Simulation summary

| compound | system | theory | remark | quadrupole coupling C_Q of ¹⁷O [MHz] | field-gradient asymmetry η |
|---|---|---|---|---|---|
| amorphous InGaZnO4 quenched at 270 K/ps | O atom (neighbours Zn at 1.96 Å (which has 4 O), Zn at 1.99 Å (5 O), In at 2.08 Å (4 O), Zn at 2.16 Å (4 O); 3.14 Å from the defect) at an O vacancy holding one H (charge +1; as H on metal; the missing O was bonded to 2 In and 1 Ga; nearest metals Ga at 1.5 Å, In at 2.2 Å, In at 2.7 Å, Ga at 3.5 Å and Ga at 3.6 Å) | HSE06 on r2SCAN geometries | such values missed their lab check; a learned potential made the glass | -3.49 | 0.66 |